DFT results

When N at the Σ5 symmetric tilt grain boundary with [001] tilt axis and (210) GB plane in bcc W (lowest-energy interstitial site, one solute atom per 0.90 nm²) is calculated with DFT (r2SCAN) (remark: this method missed its lab check), the segregation energy from an interstitial site in bulk W (negative if bound) is -2.95 eV.